Computed values

According to r²SCAN, substitutional Au on the Fe site (Au_Fe) in L12 Fe3Ga (1/24 substitution) has a density of states within about 0.4 eV of the Fermi energy of 0.469 states/eV per atom, a spin polarization near the Fermi level of -40.46 %, a total spin magnetic moment of the cell of 56.94 μ_B and a largest atomic spin magnetic moment of 2.692 μ_B. At the BLYP level, Y5HfP6 (C2/m) shows a density of states within about 0.4 eV of the Fermi energy of 0.192 states/eV per atom. At the r2SCAN+SOC level, a neutral C-on-Al antisite (C_Al) in Ta5WAl2C4 (P-3m1) (cell size N_atoms = 48) shows a density of states within about 0.4 eV of the Fermi energy of 0.290 states/eV per atom. At the GGA-PBEsol level, a neutral H interstitial defect (H_i) in A-type plutonium(III) oxide (cell size N_atoms = 30) (remark: doubtful) shows a density of states within about 0.4 eV of the Fermi energy of 1.664 states/eV per atom and a spin polarization near the Fermi level of 99.99 %. According to GGA-PBEsol, a neutral Rh-on-Pd antisite (Rh_Pd) (site 3 of 7) in RhPd14Ag (Amm2) (cell size N_atoms = 48) has a density of states within about 0.4 eV of the Fermi energy of 1.657 states/eV per atom, a total spin magnetic moment of the cell of 0.000 μ_B and a largest atomic spin magnetic moment of 0.000 μ_B. At the r²SCAN level, Ti substituting for Mo (site 1 of 8) in Ta3WMo8 (P1) (1 in 16) shows a density of states within about 0.4 eV of the Fermi energy of 0.500 states/eV per atom. At the r2SCAN+SOC level, Hf substituting for Au in purple plague (AuAl2) (Fm-3m) (1 in 16) (remark: doubtful) shows a density of states within about 0.4 eV of the Fermi energy of 0.288 states/eV per atom. At the GGA-PBEsol level, La8RhGe5 (I-4) shows a density of states within about 0.4 eV of the Fermi energy of 0.698 states/eV per atom.